Crystal	Symmetry	Case	Functional	Remark	Result
Al<sub>5</sub>TaNbTi	No. 123	-	DFT-r2SCAN	doubtful	DOS near E<sub>F</sub> (about ±0.2 eV) 0.317 states/eV per atom
nickeline (NiAs)	No. 194	+1% biaxial strain in the (11-20) plane	DFT-r2SCAN	-	DOS near E<sub>F</sub> (about ±0.2 eV) 0.466 states/eV per atom; Fermi velocity averaged over the Fermi surface 6.436 10⁵ m/s; direction-averaged Drude plasma frequency 6.647 eV; orientation-averaged ρλ product 8.557 10⁻¹⁶ Ω m²
Ta<sub>2</sub>ZrC<sub>3</sub>	No. 164	-	DFT-PBEsol	-	DOS near E<sub>F</sub> (about ±0.2 eV) 0.288 states/eV per atom
Al<sub>2</sub>RhRu	No. 123	-	revPBE	-	DOS near E<sub>F</sub> (about ±0.2 eV) 0.387 states/eV per atom; Fermi velocity averaged over the Fermi surface 5.836 10⁵ m/s